Simulation summary

Crystal & Symmetry & Theory & Result \\
\hline
UAuSi & #187 & DFT (r2SCAN) & gold electric field gradient (Vzz) 25.1 ×10²¹ V/m²; electric field gradient asymmetry η at the gold nucleus 0.10; modulus of the gold nuclear quadrupole coupling e²Qq/h 332 MHz; highest Au NQR frequency 166 MHz; silicon electric field gradient (Vzz) -0.99 ×10²¹ V/m² \\
CoPd4Pt & #12 & DFT (r2SCAN) & platinum electric field gradient (Vzz) -3.71 ×10²¹ V/m²; electric field gradient asymmetry η at the platinum nucleus 0.79 \\